Simulation summary

1. TaCo2NiSi5 (P3m1, trigonal), (11-20) facet, thickness t = 5.7 Å: HSE06 calculated band gap 0.00 eV
2. Cu2Ga2Te3S (C2, monoclinic): HSE06 calculated band gap 1.43 eV